Calculated properties

Task: estimate the r2SCAN+rVV10 result for Cs2RbBr3 (P-3m1).
Answer: cell volume per atom 45 Å³ per atom

Q: What does r²SCAN give for Y3AlN2 (P63/mmc)?
A: The lightness in the CIE L*a*b* color space is 69, the a* value is 7, the b* coordinate in CIELAB colour space is 11 and the chroma (C*$_{ab}$) is 13.

Task: estimate the r2SCAN with spin–orbit coupling result for AgNb$_3$O$_8$ (#14).
Answer: r2SCAN-calculated gap including spin-orbit effects 2.12 eV

Task: estimate the r2SCAN+rVV10 result for YAuTe2 (Ima2).
Answer: hull distance 32 meV atom⁻¹, energy of cohesion 4.33 eV/atom, ρ$_{calc}$ 8.19 g/cc and energy of formation including the spin-orbit interaction -1.029 eV/atom

Q: What does r2SCAN+rVV10 give for silver tetrachlorogallate (#112)?
A: The in-plane (ab) hole effective mass is 6.0 m0 and the effective hole mass along the crystallographic c axis is 14 m0.

Q: What does r²SCAN give for ScHfAl$_2$ (#65)?
A: The distance between the nearest hafnium and aluminum atoms is 2.98 angstrom and the distance between the nearest scandium and aluminum atoms is 2.98 angstrom.

Task: estimate the r²SCAN result for the 119Sn nuclear gamma resonance (NGR) spectrum of Sr$_2$SnGe (#38).
Answer: Sn Mössbauer isomer shift with respect to CaSnO$_3$ or SnO$_2$ 1.94 mm/s, QS(Sn) 1.81 mm/s, EFG V$_{zz}$ (Sn) -20.5 ×10²¹ V/m² and asymmetry parameter of the electric field gradient at Sn 0.63

Q: What does r²SCAN give for Y$_2$RhPt (#26)?
A: The C$_{abs}$/V of a small sphere in water (400–700 nm) is 15 μm²/μm³ and the C$_{abs}$/V of a small sphere in water (700–1350 nm) is 5.0 μm²/μm³.